[r²SCAN+rVV10] C12H10Br2Te [I41]: cell volume per atom = 12 Å³ per atom
[r²SCAN shifted to the HSE06 gap + SOC] C4H4Br4O4Pb3 [Pbcn]: long-wavelength limit of the optical refractive index n_∞ = 2.16, high-frequency dielectric constant ε_∞ = 4.65, refractive index n (λ = 589 nm) = 2.27, Δn(λ → ∞) = 0.017, refractive-index anisotropy at 589 nm = 0.031, Abbe coefficient = 13
[r2SCAN] hexagonal Ti6NiIn2 [#189]: slope of ln(magnetic moment) vs. ln(volume) = 1.83, bulk modulus of elasticity = 110 GPa
[r²SCAN+U] HfTiF6 [R-3m]: mean atoms-in-molecules (AIM) charge on Hf = 2.92 e, mean atoms-in-molecules (AIM) charge on Ti = 1.74 e, mean atoms-in-molecules (AIM) charge on F = -0.78 e
[HSE06] monoclinic Na2NpSbSe4 [#10]: computed smallest direct gap = 1.51 eV
[r2SCAN] orthorhombic LaRhIn3 [#62]: E_form = -0.6 eV per atom
[r²SCAN+rVV10] tetragonal PbEu2SnTe4 [#123]: Eu-projected spin moment magnitude from a calculation with spin-orbit coupling = 6.83 Bohr magnetons
[r²SCAN+rVV10] C13H13F3N2O2 [P-1]: computed smallest direct gap = 3.38 eV